First-principles data

We ran HSE06 + SOC on electrons in Cd3BeSe4 (space group P-43m) and found that its Seebeck coefficient at 600 K (doping 1e+18 per cm³) is -340 μV/K, its Seebeck coefficient at 600 K (doping 1e+19 per cm³) is -159 μV/K and its Seebeck coefficient at 600 K (doping 1e+20 per cm³) is -48 μV/K. We ran r²SCAN + SOC on conduction electrons in Sc2(SeO3)2(SeO4) (space group P21/c, monoclinic) (remark: The electrons are so heavy that they may hop rather than move in bands, which the calculation assumes) and found that its Seebeck coefficient at 600 K (doping 1e+18 per cm³) is -750 μV/K, its Seebeck coefficient at 600 K (doping 1e+19 per cm³) is -552 μV/K, its Seebeck coefficient at 600 K (doping 1e+20 per cm³) is -353 μV/K and its Seebeck coefficient at 600 K (doping 1e+21 per cm³) is -154 μV/K. When conduction electrons in weberite-type La3TaO7 is calculated with r²SCAN + SOC, the Seebeck coefficient at 600 K (doping 1e+18 per cm³) is -705 μV/K, the Seebeck coefficient at 600 K (doping 1e+19 per cm³) is -506 μV/K, the Seebeck coefficient at 600 K (doping 1e+20 per cm³) is -309 μV/K and the Seebeck coefficient at 600 K (doping 1e+21 per cm³) is -116 μV/K. When conduction electrons in CaCd2As2 (space group P-3m1, trigonal) is calculated with HSE06 + SOC, the Seebeck coefficient at 600 K (doping 1e+18 per cm³) is -296 μV/K, the Seebeck coefficient at 600 K (doping 1e+19 per cm³) is -142 μV/K and the Seebeck coefficient at 600 K (doping 1e+20 per cm³) is -79 μV/K. When conduction electrons in YIr4B4 (space group P42/n, tetragonal) is calculated with HSE06 + SOC, the Seebeck coefficient at 600 K (doping 1e+18 per cm³) is 12 μV/K, the Seebeck coefficient at 600 K (doping 1e+19 per cm³) is 12 μV/K, the Seebeck coefficient at 600 K (doping 1e+20 per cm³) is 12 μV/K and the Seebeck coefficient at 600 K (doping 1e+21 per cm³) is 12 μV/K. We ran r²SCAN + SOC on holes in SrAg4Sb2 (space group R-3m, rhombohedral) (remark: The undoped crystal's own electrons and holes change the coefficient by 10 μV/K or more up to 10²¹ per cm³ at 300 K, up to 10²¹ at 600 K and up to 10²¹ at 900 K, and the second set's often at heavier doping and lower temperature too. Those values, of which some even have their sign reversed, hang on the overlap, and on giving electrons and holes the same relaxation time. r2SCAN can close a real gap. HSE06 gives these bands no gap) and found that its Seebeck coefficient at 600 K (doping 1e+18 per cm³) is -21 μV/K, its Seebeck coefficient at 600 K (doping 1e+19 per cm³) is -20 μV/K, its Seebeck coefficient at 600 K (doping 1e+20 per cm³) is -19 μV/K and its Seebeck coefficient at 600 K (doping 1e+21 per cm³) is 3 μV/K. When conduction electrons in Cd(C4H3N2Cl)2(SCN)2 (space group P-1, triclinic) is calculated with r²SCAN + SOC, the Seebeck coefficient at 600 K (doping 1e+18 per cm³) is -714 μV/K, the Seebeck coefficient at 600 K (doping 1e+19 per cm³) is -515 μV/K, the Seebeck coefficient at 600 K (doping 1e+20 per cm³) is -318 μV/K and the Seebeck coefficient at 600 K (doping 1e+21 per cm³) is -129 μV/K. We ran r²SCAN + SOC on holes in Y3MgAlS7 (space group P63, hexagonal) and found that its Seebeck coefficient at 600 K (doping 1e+18 per cm³) is 629 μV/K, its Seebeck coefficient at 600 K (doping 1e+19 per cm³) is 432 μV/K, its Seebeck coefficient at 600 K (doping 1e+20 per cm³) is 243 μV/K and its Seebeck coefficient at 600 K (doping 1e+21 per cm³) is 83 μV/K. We ran HSE06 + SOC on holes in InAlSb2 (space group I-42d, tetragonal) and found that its Seebeck coefficient at 600 K (doping 1e+18 per cm³) is 515 μV/K, its Seebeck coefficient at 600 K (doping 1e+19 per cm³) is 320 μV/K, its Seebeck coefficient at 600 K (doping 1e+20 per cm³) is 146 μV/K and its Seebeck coefficient at 600 K (doping 1e+21 per cm³) is 52 μV/K. When holes in pyrochlore Sn2Ta2O7 is calculated with r²SCAN + SOC (remark: The undoped crystal's own electrons and holes change the coefficient by 10 μV/K or more up to 10¹⁸ per cm³ at 900 K, and the second set's often at heavier doping and lower temperature too. Those values hang on the gap, and on giving electrons and holes the same relaxation time. r2SCAN usually makes a gap too narrow. HSE06 gives these bands a gap of 2.27 eV; The holes are so heavy that they may hop rather than move in bands, which the calculation assumes), the Seebeck coefficient at 600 K (doping 1e+18 per cm³) is 819 μV/K, the Seebeck coefficient at 600 K (doping 1e+19 per cm³) is 621 μV/K, the Seebeck coefficient at 600 K (doping 1e+20 per cm³) is 422 μV/K and the Seebeck coefficient at 600 K (doping 1e+21 per cm³) is 221 μV/K. When holes in eta-Ta2N3 is calculated with HSE06 + SOC, the Seebeck coefficient at 600 K (doping 1e+18 per cm³) is 11 μV/K, the Seebeck coefficient at 600 K (doping 1e+19 per cm³) is 11 μV/K, the Seebeck coefficient at 600 K (doping 1e+20 per cm³) is 11 μV/K and the Seebeck coefficient at 600 K (doping 1e+21 per cm³) is 8 μV/K. When conduction electrons in Pb2HgO2Cl2 (space group C2/m, monoclinic) is calculated with HSE06 + SOC, the Seebeck coefficient at 600 K (doping 1e+18 per cm³) is -539 μV/K, the Seebeck coefficient at 600 K (doping 1e+19 per cm³) is -345 μV/K, the Seebeck coefficient at 600 K (doping 1e+20 per cm³) is -181 μV/K and the Seebeck coefficient at 600 K (doping 1e+21 per cm³) is -79 μV/K.